When the HO2⁻-mediated cleavage of the Si-N bond of the silicon nitride cluster model Si(NH2)2(OH)-N(SiH3)2 in water, the O-O bond of HO2⁻ staying intact (extra explicit waters: 3, etchant: 1 M, mechanism: associative) is calculated with LC-ωPBE-D3(BJ)/SMD//B3LYP-D4 (remark: this method missed its lab check), the Gibbs energy of the reactant complex relative to the separated reactants (25 °C) is 0.5 kJ/mol, the Gibbs energy of the first transition state relative to the separated reactants (Si-O forms, 25 °C) is 49.9 kJ/mol, the Gibbs energy of the first intermediate relative to the separated reactants (adduct, 25 °C) is 4.5 kJ/mol, the Gibbs energy of the second intermediate relative to the separated reactants (adduct, 25 °C) is 52.9 kJ/mol, the Gibbs energy of the third transition state relative to the separated reactants (Si-N breaks, 25 °C) is 58.0 kJ/mol and the Gibbs energy of the product complex relative to the separated reactants (25 °C) is -21.3 kJ/mol.

We ran DFT (r2SCAN) on near-interfacial V_O in an amorphous La2O3/HfO2 bilayer, both layers amorphous (5.2 Å from interface 2 in a-HfO2, coordinated by 3 Hf) (remark: one site in one model; includes a wider rearrangement of the stack; not converged with the cell's size; the same calculation in HSE06 missed its lab check) and found that its effective correlation energy U (charge 0) is 0.57 eV.

We ran DFT (r2SCAN) on the Cl_O defect in a-In-Ga-Zn-O with a cation ratio of In:Ga:Zn = 3:1:1 (O site, originally CN = 4 with r(O–In) = 2.10, 2.18, 2.23, 2.40 Å) (remark: a learned potential made the glass; not checked against measurements; one site in one model; includes a lasting rearrangement of the glass) and found that its Fermi level, counted upwards from the conduction band minimum, at which the ion takes two electrons and parts into a neutral O vacancy and a distant ion (charge +1) is 1.61 eV.

We ran harmonic transition-state theory on r2SCAN+rVV10//rev-vdW-DF2 on the reaction Rh(acac)(cod)* → Rh(acac)* + cod* on Rh(111) precovered with 23.5 B per nm² (1.57 nm² cell, acac: acetylacetonate, cod: 1,5-cyclooctadiene) (remark: the same calculation in rev-vdW-DF2 missed its lab check on clean surfaces' barriers; the layer has a lower arrangement that the search missed; the barrier may be far too high, as the path may not begin at the reactant's lowest pose; the surface itself rearranges; the layer rearranges into a higher form than its reference, and a lower one may exist; the search may have missed a lower arrangement of the layer; the path may rise further; only an estimate, as no saddle converged; the slab's lower magnetic state isn't used; may be too fast, as any rise to the separated fragments isn't counted) and found that its log10 of the reaction probability per collision from the gas (300 °C) is 0.0.

We ran rev-vdW-DF2 on bilayer of CdI2-type ZnBr2 on SnSe2 in parallel AbC BcA stacking (sites lettered from the bottom) (stacking notation starts at the bottom, capitals mark anions, common in-plane lattice imposed on the layers) (remark: not checked against measurements; sensitive to the choice of valence shells) and found that its energy relative to AbC AbC stacking is 8.78 meV per unit cell and its interlayer spacing between the facing atomic planes is 3.236 Å.

When gaseous [NbF5]2 (name: niobium pentafluoride dimer) is calculated with binary-encounter-Bethe (BEB) theory on G0W0 levels//ωB97X-D3(BJ) (remark: not checked against measurements), the electron-impact ionization rate coefficient (Maxwellian electrons, kT = 2 eV) is 3.3e-17 m³/s, the electron-impact ionization rate coefficient (Maxwellian electrons, kT = 3 eV) is 6.6e-16 m³/s, the electron-impact ionization rate coefficient (Maxwellian electrons, kT = 5 eV) is 8.5e-15 m³/s and the electron-impact ionization rate coefficient (Maxwellian electrons, kT = 10 eV) is 7.2e-14 m³/s.

When the band of the Hf-Cl stretch of Cl bonded to Hf (one mode per cell) at the reacting site before the step O-HfCl2(OH)* + H2O → O-HfCl(OH)2* + HCl (earlier: HfCl4 binds at O-H and loses Cl as HCl, then H2O replaces the grafted group's Cl with OH, releasing HCl) on SiO2(101) (α-cristobalite, 4.9 single silanols/nm²) (A_cell = 1.6 nm²) is calculated with DFT (PBEsol) (remark: such values missed their lab check in r2SCAN+rVV10; less sure, as it couples to atoms that were held), the harmonic wavenumber is 369 cm-1.

We ran DFT (LDA) on a SnSSe (S-Sn-Se from the bottom) on ZrSe2 bilayer in AbC AbC stacking (stacking notation starts at the bottom, capitals mark anions, common in-plane lattice imposed on the layers) (remark: not checked against measurements; rough, as the gap is nearly or fully closed) and found that its valence band maximum relative to the vacuum above is -5.525 eV and its conduction band minimum relative to the vacuum above is -5.447 eV.

We ran r2SCAN on HSE06 geometries on iridium at the indium position in bixbyite In2O3 (charge +3, spin 3/2, on the In site with 6 O at a mean 2.18 Å, about S6 symmetry, nucleus: Ir with 6 O at 1.93 Å, part of the defect and with the most spin) (remark: transition-metal guests' couplings missed their lab check; the orbital term is left out, and may be large; the isotropic part lacks core polarization; in a test radical the isotropic part was over 25% off the all-electron value) and found that its axial ¹⁹³Ir hyperfine coupling b (A∥ = a + 2b) is 0.16 MHz.

When an O atom (neighbours Ga at 1.81 Å (which has 4 O), Ga at 1.84 Å (4 O), Zn at 2.11 Å (4 O); 3.52 Å from the defect) at an O vacancy (charge +2; the missing O was bonded to 2 Ga and 1 Zn; nearest metals Zn at 2.5 Å, Ga at 2.9 Å, Ga at 2.9 Å, Zn at 2.9 Å and Ga at 3.1 Å) in amorphous gallium-zinc oxide (1:1 Ga:Zn) (1 eV broadening applied, energy calibrant: measured ZnO peak) is calculated with r2SCAN with a full core hole (remark: such values missed their lab check; a learned potential made the glass; includes a lasting rearrangement of the glass), the onset of the O K-edge absorption (where the cross-section reaches 0.25 Mb) is 532.24 eV, the centroid of the O K-edge absorption (over 528 to 548 eV) is 538.54 eV, the peak energy of the O K-edge absorption (1st of 3 peaks) is 534.5 eV, the peak energy of the O K-edge absorption (2nd of 3 peaks) is 538.0 eV and the peak energy of the O K-edge absorption (3rd of 3 peaks) is 541.5 eV.

We ran B3LYP-D4/C-PCM on Si–Ge bond cleavage in Si(OH)F2-GeH3 (a cluster model of SiGe) by OH⁻ in aqueous solution (extra explicit waters: 3, etchant: 1 M, mechanism: associative) (remark: this method missed its lab check; ωB97M-V's barriers for Ge and SiGe are far above those from measured etch rates) and found that its Gibbs energy rise at 25 °C (between the two points that set ωB97M-V's barrier) is 56.1 kJ/mol.

We ran r2SCAN on HSE06 geometries on strontium at the hafnium position adjacent to strontium at the hafnium position in HfZrO4 (No. 7) (polar orthorhombic phase, Hf and Zr in alternate (001) planes, charge -1, spin 1/2, about C1 symmetry, nucleus: Hf with 7 O at 2.03 to 2.22 Å, 2.11 Å from the atom with the most spin) (remark: this charge is never the stable one) and found that its net spin on the atom (in its Voronoi cell) is -0.012 electrons.

We ran DFT (r2SCAN) on cubic BN (F-43m) with Sn on 6.25% of the B sites (5.3×10²¹ cm⁻³) (periodic array of neutral dopants, at the undoped r2SCAN lattice, no spin-orbit coupling) (remark: the same calculation in HSE06 missed its lab check) and found that its calculated change in the band gap on doping (between the host-like band edges) is -0.343 eV.

When the reaction cyclo[CCH2CH2CHCHCHCH2CH]* + O* → cyclo[CCH2CH2CCHCH2CHCH]* + OH* on Ir(100) is calculated with r2SCAN+rVV10//rev-vdW-DF2 (remark: not checked against measurements), the reaction energy (each species adsorbed separately) is -0.57 eV.

When an unsupported (110) film with a thickness of 2.94 nm, made of MoSi2 (No. 139) (13 atomic layers thick, top surface covered by an ordered fluorine overlayer at 5.6 atoms nm⁻², T = 300 K, current ∥ [1-10]) is calculated with DFT (r2SCAN) (remark: not checked against measurements), the ballistic conductance per width (Fermi level shifted by -0.2 eV) is 8.66 G₀/nm, the ballistic conductance per width (Fermi level shifted by -0.1 eV) is 6.98 G₀/nm, the ballistic conductance per width (Fermi level shifted by +0.1 eV) is 8.59 G₀/nm and the ballistic conductance per width (Fermi level shifted by +0.2 eV) is 8.29 G₀/nm.

When an In atom inserted into amorphous HfO2 (total cell charge +2, mean over cells of the lowest-energy site) is calculated with DFT (r2SCAN) (remark: a learned potential made the glass; charge or spin leaves the guest in some cells), the Bader charge of In is 1.54 e and the net spin moment is 1 μB.

When chlorine at the oxygen position adjacent to nitrogen at the oxygen position in m-ZrO2 (charge -1, spin 1/2, on the O site with 4 Zr at a mean 2.21 Å and the O site with 3 Zr at a mean 2.09 Å, about C1 symmetry, nucleus: Zr with 7 O at 2.06 to 2.28 Å, 3.11 Å from the atom with the most spin) is calculated with DD-PBE0 on HSE06 geometries (remark: hardly checked against measurements for such a metal; the orbital term is left out, and may be large; the isotropic part lacks core polarization), the axial ⁹¹Zr hyperfine coupling b (A∥ = a + 2b) is -6.92 MHz.

We ran hybrid DFT (HSE06) on interstitial rhodium in alpha-Al2O3 (charge +1, spin 1, about S6 symmetry, nucleus: Al with 6 O at 1.85 to 1.97 Å, 6.61 Å from the atom with the most spin, mean of 6 alike) (remark: the isotropic part lacks core polarization) and found that its principal ²⁷Al hyperfine value (smallest in size) is 0.34 MHz, its principal ²⁷Al hyperfine value (middle in size) is 0.34 MHz and its principal ²⁷Al hyperfine value (largest in size) is 0.64 MHz.

When interstitial Cr in Zr (P63/mmc) is calculated with optB86b-vdW on r2SCAN geometries, the magnetic moment of Cr is 0 μB.

When Mg on C's site in C (Fd-3m) (neutral, 2 unpaired electrons, 1e20 defects/cm³) is calculated with r2SCAN + T-matrix and Boltzmann transport (remark: this method missed its lab check; leaves out scattering by the defect's spin or reorientation; rough, as its spin state depends on the k-points; rough, as a distortion around the defect is nearly unstable; sensitive to a small gap between the defect's levels), the reduction of the lattice thermal conductivity at 300 K is 88 % and the added thermal resistivity at 300 K is 3.3 m K/kW.

When B on Ga's site next to interstitial N in wurtzite GaN (P63mc) (charge -1, Cs symmetry, local vibrational mode: the 6th highest of 10, in a phonon gap) is calculated with DFT (r2SCAN), the share of the mode's kinetic energy (on a nearby N) is 0.02 and the angle of the motion from the c axis (for the defect's N) is 43 degrees.

We ran HSE06 on r2SCAN+rVV10 geometries on Zn-substituted BeO in the layered hexagonal phase, kept flat, with Zn at 33.3% cation-site occupancy (relaxed lattice parameters and positions (zero stress), one Be32Zn16O48 SQS, no configurational averaging) (remark: not checked against measurements) and found that its energy relative to the wurtzite phase is 236.3 meV per formula unit.

We ran DFT (r2SCAN) on hafnium at the lanthanum position adjacent to interstitial hydrogen in hexagonal La2O3 (No. 164) (charge 0, at a 4-fold site of O, Cs symmetry, local vibrational mode: the 2nd highest of 5) and found that its share of the mode's kinetic energy (on the defect's H) is 0.93 and its angle of the motion from the c axis (for the defect's H) is 82 degrees.

We ran ωB97M-V//ωB97X-D3(BJ) on the homogeneous gas-phase protolytic reaction between GeH4 and CH3SH producing GeH3SCH3 and H2 (remark: this method missed its lab check on activation energies) and found that its activation enthalpy at 298 K (from separated reactants, singlet path) is 217.1 kJ/mol.